Simulation summary

At the r2SCAN+rVV10 level, a gain peak (mostly the Si-H stretch of SiH3 bonded to Si) in the infrared difference spectrum (after less before, reacting groups only, field normal to the surface, 20 cm-1 line width) of the step SiH4(g) → SiH3* + H* (at the two atoms of one dimer (bare Si and bare Si)) on clean Si0.25Ge0.75(001)-2×1 (computational cell 2.5 nm² in area) (remark: not checked against measurements; this method's intensities are noisy on Si and Ge, and weak ones by twofold or more; the product may have lower forms) shows an increase in IIR per cell, reported as one line of the same peak amplitude of 21 km/mol.